Calculated properties

Measurements on BaS (cubic, Fm-3m) find an electron affinity of 0.84 eV (800 K). Calculations on hexagonal barium sulfide(11-20) (space group #194) (4.4 Å film) with HSE06@PBE yield an electron affinity of 1.85 eV. Measurements on Bi2Te3 (R-3m) find an electron affinity of 5.2 eV. Calculations on an atomically thin sheet of rhombohedral bismuth telluride (space group #166) (2 layers) with PBE+D3 yield an electron affinity of 4.41 eV. Calculations on an atomically thin sheet of YLuCl6 with HSE03 yield an electron affinity of 2.77 eV. With DFT (PBEsol), we obtain for a slab cut parallel to the (11-20) plane of Na2HCl (about 7 Å thick ({110} on the underlying cubic axes), with I for the outermost Cl) an electron affinity of 1.97 eV. Calculations on an atomically thin sheet of rhombohedral BiSbTe3 (space group #160) (3 layers) with PBE+D3(BJ) (remark: doubtful) yield an electron affinity of 4.45 eV. Calculations on the (11-20) surface of ScGaN2 (space group P3m1) (6.7 Å film) with LAK yield an electron affinity of 2.35 eV. With TPSS, we obtain for trigonal Cd2MgS3(11-20) (space group #156) (8.2 Å film) an electron affinity of 3.82 eV. Calculations on the (100) surface of Al6P3Sb2As (space group C2) (18.4 Å film) with DFT (PBE) yield an electron affinity of 4.40 eV. Calculations on a sheet of CdCl2 (space group R-3m) (2 layers) with r2SCAN+D3(BJ) yield an electron affinity of 4.00 eV. Calculations on a slab cut parallel to the (010) plane of InGaAlAs3 (about 10 Å thick ({100} on the underlying tetragonal axes), with Sb for the outermost As) with HSE06@PBE yield an electron affinity of 3.83 eV. With SCAN, we obtain for an atomically thin sheet of monoclinic MoWS4 (space group #8) (1 layer) an electron affinity of 4.13 eV. With HSE06@PBE, we obtain for the (100) surface of GeSiO4 (space group P-421m) (8.7 Å film) an electron affinity of 5.04 eV.